Calculated properties

amorphous Al2O3 with 7.2 OH/nm², MoCl5 adsorbed on a full inhibitor layer of butylsilane (bound by SiH3(nBu) + H* → SiC4H11* + H2; 2.7 per nm²), 1.11 nm² cell by transition-state theory on optB88-vdW//r2SCAN+rVV10 (remark: not checked against measurements; one patch of a glass that a learned potential made; the slab has a lower form; with estimated vibrations) → Arrhenius activation energy of molecular desorption (400 °C) 1.05 eV, log10 of the rate constant of molecular desorption in s⁻¹ (250 °C) 8.4, log10 of the rate constant of molecular desorption in s⁻¹ (400 °C) 10.7, log10 of the rate constant of molecular desorption in s⁻¹ (550 °C) 12.1
clean W(110), (diisopropylamino)silane adsorbed on a full inhibitor layer of butanethiol (bound by BuSH → C4H9* + S* + ½ H2; 2.7 per nm²), 1.48 nm² cell by transition-state theory on rev-vdW-DF2//r2SCAN+rVV10 (remark: not checked against measurements; the inhibitors move aside, over an unknown barrier; with estimated vibrations) → Arrhenius activation energy of molecular desorption (250 °C) 1.19 eV, log10 of the rate constant of molecular desorption in s⁻¹ (150 °C) 4.5, log10 of the rate constant of molecular desorption in s⁻¹ (250 °C) 7.3, log10 of the rate constant of molecular desorption in s⁻¹ (350 °C) 9.1
SiOCH, modeled as methylated amorphous SiO2 with 2.8 Si-CH3 and 1.4 OH per nm², MoO2Cl2 adsorbed on a full inhibitor layer of butylphosphonic acid (bound by BuPO3H2 + OH* → PC4H10O3* + H2O; 0.7 per nm²), 1.45 nm² cell by transition-state theory on ωB97M-V//r2SCAN+rVV10 (remark: not checked against measurements; one patch of a glass that a learned potential made; the slab may have a lower form; with estimated vibrations) → Arrhenius activation energy of molecular desorption (400 °C) 0.78 eV, log10 of the rate constant of molecular desorption in s⁻¹ (250 °C) 9.8, log10 of the rate constant of molecular desorption in s⁻¹ (400 °C) 11.5, log10 of the rate constant of molecular desorption in s⁻¹ (550 °C) 12.5
OH-terminated wurtzite ZnO(0001) with a bridging hydroxyl density of 5.6 nm⁻², MoO2Cl2 adsorbed, 1.08 nm² cell by transition-state theory on optB88-vdW//r2SCAN+rVV10 (remark: not checked against measurements; includes a rearrangement of the surface; the polar slab has an unscreened field) → Arrhenius activation energy of molecular desorption (250 °C) 3.21 eV, log10 of the rate constant of molecular desorption in s⁻¹ (150 °C) -20.0, log10 of the rate constant of molecular desorption in s⁻¹ (250 °C) -12.7, log10 of the rate constant of molecular desorption in s⁻¹ (350 °C) -7.7, log10 of the rate constant of molecular desorption in s⁻¹ (450 °C) -4.2
clean Ru(0001), (cyclopentadienyl)trimethoxohafnium adsorbed on a full inhibitor layer of aniline (bound by aniline → C6H6N* + ½ H2; 1.9 per nm²), less one molecule per cell,, 1.57 nm² cell by transition-state theory on rev-vdW-DF2//r2SCAN+rVV10 (remark: not checked against measurements; with estimated vibrations) → Arrhenius activation energy of molecular desorption (250 °C) 1.45 eV, log10 of the rate constant of molecular desorption in s⁻¹ (150 °C) 5.7, log10 of the rate constant of molecular desorption in s⁻¹ (250 °C) 9.1, log10 of the rate constant of molecular desorption in s⁻¹ (350 °C) 11.3
a-Si3N4 surface bearing 4.3 NH2 groups and 4.3 NH groups per nm², butanoic acid adsorbed, 1.16 nm² cell by transition-state theory on optB88-vdW//r2SCAN+rVV10 (remark: not checked against measurements; one patch of a glass that a learned potential made; the slab has a lower form) → Arrhenius activation energy of molecular desorption (250 °C) 1.11 eV, log10 of the rate constant of molecular desorption in s⁻¹ (150 °C) 4.9, log10 of the rate constant of molecular desorption in s⁻¹ (250 °C) 7.5, log10 of the rate constant of molecular desorption in s⁻¹ (350 °C) 9.2, log10 of the rate constant of molecular desorption in s⁻¹ (450 °C) 10.4
native copper oxide modeled as Cu2O(100) with 5.6 bridging OH nm⁻², MoCl5 adsorbed on a full inhibitor layer of butanethiol (bound by BuSH + OH* → C4H9S* + H2O; 5.6 per nm²), 1.43 nm² cell by transition-state theory on optB88-vdW//r2SCAN+rVV10 (remark: not checked against measurements; the adsorbed precursor is ionized, so this holds only at about one per cell; with estimated vibrations) → Arrhenius activation energy of molecular desorption (400 °C) 0.84 eV, log10 of the rate constant of molecular desorption in s⁻¹ (250 °C) 8.4, log10 of the rate constant of molecular desorption in s⁻¹ (400 °C) 10.2, log10 of the rate constant of molecular desorption in s⁻¹ (550 °C) 11.4
amorphous Ta2O5 with 4.7 OH/nm², H2 adsorbed on a full inhibitor layer of acetic acid (bound by AcOH + OH* → C2H3O2* + H2O; 3.9 per nm²), 1.27 nm² cell by transition-state theory on optB88-vdW//r2SCAN+rVV10 (remark: r2SCAN+rVV10 missed its lab check on layers' densities and losses; one patch of a glass that a learned potential made; the reference surface relaxed to a lower form; the slab has a lower form) → Arrhenius activation energy of molecular desorption (250 °C) 0.03 eV, log10 of the rate constant of molecular desorption in s⁻¹ (150 °C) 12.5, log10 of the rate constant of molecular desorption in s⁻¹ (250 °C) 12.6, log10 of the rate constant of molecular desorption in s⁻¹ (350 °C) 12.6, log10 of the rate constant of molecular desorption in s⁻¹ (450 °C) 12.6
clean Cu(111), trichloro(cyclopentadienyl)hafnium adsorbed, 0.88 nm² cell by transition-state theory on rev-vdW-DF2//r2SCAN+rVV10 (remark: this method missed its lab check on desorption) → Arrhenius activation energy of molecular desorption (250 °C) 0.56 eV, log10 of the rate constant of molecular desorption in s⁻¹ (150 °C) 11.0, log10 of the rate constant of molecular desorption in s⁻¹ (250 °C) 12.3
clean TiN (100) facet, (1-ethyl-1,4-cyclohexadiene)(ethylbenzene)ruthenium adsorbed on a full inhibitor layer of ethanol (bound by EtOH → C2H5O* + ½ H2; 6.7 per nm²), less one molecule per cell,, 1.78 nm² cell by transition-state theory on r2SCAN+rVV10 (remark: not checked against measurements; its electronic state is in doubt; with estimated vibrations) → Arrhenius activation energy of molecular desorption (250 °C) 0.66 eV, log10 of the prefactor of molecular desorption in s⁻¹ (250 °C) 19.1, log10 of the rate constant of molecular desorption in s⁻¹ (150 °C) 11.1, log10 of the rate constant of molecular desorption in s⁻¹ (250 °C) 12.7
amorphous HfO2 with 6.7 OH/nm², HfI4 adsorbed on a full inhibitor layer of acetic acid (bound by AcOH + OH* → C2H3O2* + H2O; 6.7 per nm²), 1.19 nm² cell by transition-state theory on optB88-vdW//r2SCAN+rVV10 (remark: not checked against measurements; one patch of a glass that a learned potential made; with estimated vibrations) → Arrhenius activation energy of molecular desorption (250 °C) 1.60 eV, log10 of the rate constant of molecular desorption in s⁻¹ (150 °C) 0.2, log10 of the rate constant of molecular desorption in s⁻¹ (250 °C) 3.8, log10 of the rate constant of molecular desorption in s⁻¹ (350 °C) 6.3
AlN(0001) with 3/4 ML NH2 and 1/4 ML NH3 on the top-layer Al atoms, (cyclopentadienyl)tris(dimethylamido)hafnium adsorbed, 1.00 nm² cell by transition-state theory on HSE06-D3(BJ)//r2SCAN+rVV10 (remark: not checked against measurements; the polar slab has an unscreened field) → Arrhenius activation energy of molecular desorption (250 °C) 0.72 eV, log10 of the rate constant of molecular desorption in s⁻¹ (150 °C) 10.5, log10 of the rate constant of molecular desorption in s⁻¹ (250 °C) 12.2